## orthorhombic Cr2P in Pnnm, No. 58
r2SCAN results
enthalpy of formation: -0.33 eV/atom

## tetragonal ordered CuSe0.2S0.8 in I4/mmm, No. 139
r2SCAN+rVV10 results
enthalpy of formation: -0.18 eV/atom

## monoclinic P3N5 in P2_1/c, No. 14
HSE06 results
computed smallest direct gap: 4.09 eV

## GaSi3N5 in Pna21
r2SCAN results
calculated density: 3.80 g/cm3
signed distance to the hull of all other phases (positive above): 52 meV atom⁻¹
atomisation energy per atom: 5.62 eV/atom

## fluorite CdF2 in Fm-3m, (331) surface
r2SCAN results
surface formation energy: 0.61 J m⁻²

## trigonal TeS in P3_121, No. 152, (20-21) facet
r2SCAN+D4 results
surface formation energy: 0.20 J m⁻²

## CrPS4 in C2/m
r2SCAN+rVV10 results
enthalpy of formation: -0.62 eV/atom

## Rb4KBaMg8Ga8(NO)F48·2H2O in P1
r2SCAN results
atomic volume: 13.8 Å³/atom